Q: What does TASK give for a near-interface V_Ga at Al₂SiO₅/GaN(0001) (3.5 Å into the GaN from interface 1, the Ga face, (0001), of GaN against Al2SiO5, at a site bonded to 4 N) (remark: one site in one model; shallow levels aren't counted; the defect moves or rebonds away from this site; includes a wider rearrangement of the stack)?
A: The charge state with minimum formation energy at the GaN VBM is 4 e and the stable charge state at the CBM of GaN is -3 e.

Q: What does HISS give for an N-Si2Ga dangling bond near the polar GaN/Si₃N₄ interfaces (1.3 Å into the amorphous Si3N4 from interface 1, the Ga face, (0001), of GaN against Si3N4) (remark: one site in one model; shallow levels aren't counted; the carrier is trapped on other atoms nearby)?
A: The charge state with minimum formation energy at the GaN VBM is 1 e and the stable charge state at the CBM of GaN is -1 e.

Q: What does HSE06 hybrid DFT give for C_N near the interface of pseudomorphic Al₀.₂₅Ga₀.₇₅N on GaN(0001) (3.6 Å into the Al0.25Ga0.75N from interface 1, the Ga face, (0001), of GaN against Al0.25Ga0.75N) (remark: one site in one model; shallow levels aren't counted)?
A: The charge state with minimum formation energy at the GaN VBM is 1 e and the stable charge state at the CBM of GaN is -1 e.

Task: estimate the HISS result for a near-interface H_i at the GaN(0001)/pseudomorphic Al₀.₅Ga₀.₅N interface (6.3 Å into the Al0.5Ga0.5N from interface 1, the Ga face, (0001), of GaN against Al0.5Ga0.5N, bonded to 1 Ga + 1 N at charge +1, bonded to 1 Al + 2 Ga at charge -1) (remark: one site in one model; shallow levels aren't counted; its depth differs with its charge).
Answer: charge state with minimum formation energy at the GaN VBM 1 e and stable charge state at the CBM of GaN -1 e